{"compound": "Co3NbB2", "space_group": "P6/mmm, no. 191", "method": "DFT (r2SCAN)", "plasma frequency [eV]": 4.91, "rms Fermi velocity [×10⁵ m/s]": 4.59, "resistivity times mean free path [×10⁻¹⁶ Ω m²]": 9.83, "lowest plasma frequency [eV]": 3.07, "highest plasma frequency [eV]": 7.31, "resistivity times mean free path along best axis [×10⁻¹⁶ Ω m²]": 4.64}
{"compound": "CdRb4F6", "space_group": "R-3c, no. 167", "method": "DFT (r2SCAN)", "mean Bader charge (Rb) [e]": 0.89, "mean Bader charge (Cd) [e]": 1.43, "mean Bader charge (F) [e]": -0.84}
{"compound": "Ga3Zn4PdBa2", "space_group": "P-4m2, no. 115", "method": "DFT (r2SCAN)", "mean Bader charge (Ba) [e]": 1.23, "mean Bader charge (Pd) [e]": -0.70, "mean Bader charge (Zn) [e]": -0.14, "mean Bader charge (Ga) [e]": -0.40}
{"compound": "PuMgPb2O6", "space_group": "P2_1/c, no. 14", "method": "r²SCAN+U", "other spins edge below the valence band top [eV]": 0.09, "other spins edge above the conduction band bottom [eV]": 0.64}
{"compound": "Ga4Pd3TiY2", "space_group": "P-4m2, no. 115", "method": "DFT (r2SCAN)", "remark": "metallic, and in good metals electrons carry most of the heat", "bulk over shear modulus": 4.90, "longitudinal sound speed [km/s]": 4.40, "transverse sound speed [km/s]": 1.76, "mean sound speed [km/s]": 2.00, "Debye temperature [K]": 224, "minimum lattice thermal conductivity [W/(m K)]": 0.63}
{"compound": "La3Au9Ga2", "space_group": "Immm", "method": "DFT (r2SCAN)", "permittivity at 633 nm (ε1)": -9.5, "permittivity at 633 nm (ε2)": 15}
{"compound": "NbMn2Ba3O9", "space_group": "C2/m, no. 12", "method": "r²SCAN+U", "mean Bader charge (Ba) [e]": 1.58, "mean Bader charge (Mn) [e]": 1.91, "mean Bader charge (Nb) [e]": 2.79, "mean Bader charge (O) [e]": -1.26}
{"compound": "AmLaCl4", "space_group": "C2/c, no. 15", "method": "hybrid DFT (HSE06)", "remark": "HSE06's gap comes out well under the semilocal one, so its electrons may have settled in another state", "theoretical band gap [eV]": 0.0}
{"compound": "CsI3", "space_group": "Pnma", "method": "r²SCAN+rVV10 shifted to the HSE06 gap", "onset of direct absorption at 1 per μm [eV]": 2.76, "theoretical onset above band gap [eV]": 0.10, "onset of direct absorption at 10 per μm [eV]": 2.81, "direct absorption at 589 nm [per μm]": 0.00, "efficiency of an ideal solar cell 0.5 μm thick by direct absorption [%]": 7.4}
{"compound": "Mn2Rb3GeCl9", "space_group": "P-3m1, no. 164", "method": "r²SCAN+U+rVV10", "energy above hull [meV/atom]": 22, "density [g/cm³]": 3.18}
{"compound": "Na3BiNp2Se6", "space_group": "C2/m", "method": "r²SCAN+rVV10", "mean electron mass [electron masses]": 1.50}
{"compound": "CaNaRb2Cl5", "space_group": "Cmcm, no. 63", "method": "r²SCAN+rVV10 shifted to the HSE06 gap", "onset of direct absorption at 1 per μm [eV]": 6.40, "theoretical onset above band gap [eV]": 0.25, "onset of direct absorption at 10 per μm [eV]": 7.15, "direct absorption at 589 nm [per μm]": 0.00, "efficiency of an ideal solar cell 0.5 μm thick by direct absorption [%]": 0.0}
{"compound": "Pt6MgB3", "space_group": "Cm, no. 8", "method": "DFT (r2SCAN)", "colour CIELAB (L*)": 80, "colour CIELAB (a*)": 2, "colour CIELAB (b*)": 3, "colour CIELAB (C*)": 4}
{"compound": "HgSmRbTe3", "space_group": "Cmcm, no. 63", "method": "r²SCAN+rVV10", "mean Bader basin volume (Rb) [Å³]": 29.1, "mean Bader basin volume (Sm) [Å³]": 19.9, "mean Bader basin volume (Hg) [Å³]": 26.8, "mean Bader basin volume (Te) [Å³]": 45.7}
{"compound": "Pd3Sn2P", "space_group": "Cmc21", "method": "DFT (r2SCAN)", "energy of formation [eV per atom]": -0.5}
{"compound": "AcLa2K3Te6", "space_group": "C2/m, no. 12", "method": "r²SCAN+rVV10", "electrons per atom (filled shells, Ac 5f)": 0.4, "band centre from the valence band top (filled shells, Ac 5f) [eV]": -1.83, "electrons per atom (filled shells, Te 5s)": 1.7, "band centre from the valence band top (filled shells, Te 5s) [eV]": -9.54, "electrons per atom (filled shells, Te 5p)": 4.8, "band centre from the valence band top (filled shells, Te 5p) [eV]": -1.15}
{"compound": "Al2CuY", "space_group": "Cmcm, no. 63", "method": "DFT (r2SCAN)", "wavelength (dip in reflectance) [nm]": 600, "reflectance (dip in reflectance) [%]": 42}
{"compound": "VSnTe4", "space_group": "C2/m, no. 12", "method": "DFT (r2SCAN)", "mean spins with what they induce (V) [μB]": 1.61}
{"compound": "MnRb2Br4", "space_group": "P2_1/m, no. 11", "method": "r²SCAN+U+rVV10", "theoretical band gap [eV]": 4.2}
{"compound": "Cs3Au3Tl", "space_group": "C2/m", "method": "DFT (r2SCAN)", "states at Fermi level with spin-orbit coupling [per eV per atom]": 0.25}
{"compound": "SmNiGa2", "space_group": "Cmmm", "method": "DFT (r2SCAN)", "states at the Fermi level [per eV per atom]": 0.51}
{"compound": "BaThI6", "space_group": "Cc", "method": "r²SCAN+rVV10", "field gradient Vzz (Ba) [×10²¹ V/m²]": 4.70, "field gradient's asymmetry (Ba)": 0.65, "quadrupole coupling size (Ba) [MHz]": 26.8, "highest NQR line (Ba) [MHz]": 14.3, "field gradient Vzz (Th) [×10²¹ V/m²]": 7.82, "field gradient's asymmetry (Th)": 0.78}
{"compound": "VAm2MgO6", "space_group": "C2/m, no. 12", "method": "r²SCAN+U", "energy above hull [meV/atom]": 35, "density [g/cm³]": 9.42, "formation energy with spin-orbit coupling [eV/atom]": -3.061}
{"compound": "C4H12O3P2", "space_group": "C2/c", "method": "r²SCAN+rVV10", "electrons per atom (filled shells, O 2p)": 5.0, "band centre from the valence band top (filled shells, O 2p) [eV]": -2.18}